Calculated properties

Ta4NiPt (space group I422); PET-OMat-S (machine-learned potential); VRH shear modulus G: 87.57 GPa; VRH Young's modulus: 232.1 GPa; mixing enthalpy with respect to I4/mcm Ta2Ni and I4/mcm Ta2Pt: -2.362 meV per atom; ν_VRH: 0.325; longitudinal acoustic velocity (polycrystalline average): 4.573 km/s; S-wave velocity of the polycrystalline material: 2.327 km/s
orthorhombic NaLiTe (space group Pnma, orthorhombic), (0 1 0) face, film 11.4 angstroms in thickness; LDA; E_vac − E_VBM: 4.79 eV